Within RPBE-D3//r2SCAN+rVV10, La(iPrCp)3 adsorbed on α-cristobalite SiO2(101) with 4.9 single silanols per nm² (coverage 0.61 per nm², intact) (remark: the same calculation in r2SCAN+rVV10 missed its lab check) is found to have an adsorption energy (negative if bound) of -1.32 eV. An O atom (bonded to 3 In and 1 Ga; 3.28 Å from the defect) at an O vacancy holding two H (charge +2; as one H on metal and a hydroxyl; the missing O was bonded to 1 In and 2 Ga; nearest metals Ga at 1.8 Å, Ga at 1.9 Å, In at 2.4 Å, Ga at 3.4 Å and In at 3.8 Å) in amorphous In-Ga oxide (In:Ga = 1:1) was studied in LAK on r2SCAN geometries (remark: such values missed their lab check; a learned potential made the glass), where its quadrupole coupling C_Q of ¹⁷O equals 2.19 MHz. the surface reaction SiN(CH3)2* + H* → HN(CH3)2* + Si* on the Ni/Si-terminated NiSi(111) surface was studied in harmonic transition-state theory on r2SCAN+rVV10//rev-vdW-DF2 (remark: the same calculation in rev-vdW-DF2 missed its lab check on barriers; the saddle is only one stage's, and another may be higher; a much lower path may exist; DFT didn't follow the whole path), where its log10 of the forward rate constant in s⁻¹ (200 °C, per site at unit coverages) equals -8.0, its log10 of the forward rate constant in s⁻¹ (300 °C, per site at unit coverages) equals -4.1, its log10 of the forward rate constant in s⁻¹ (400 °C, per site at unit coverages) equals -1.4 and its log10 of the backward rate constant in s⁻¹ (300 °C, per site at unit coverages) equals -3.2. Complex of one Pd atom on an Si site and one Si vacancy in dipalladium silicide (space group P-62m, hexagonal) was studied in r2SCAN + transition-state theory with r2SCAN vibrations (remark: this method missed its lab check on diffusion in compounds; the vibrations may not be converged with the k-points; may not be converged with the cell's size; the crystal distorts easily, so it may depend on the cell; may be far off, as the crystal is nearly unstable), where its log10 of the defect's own diffusion coefficient in cm²/s at 300 °C (along c) equals -5.9.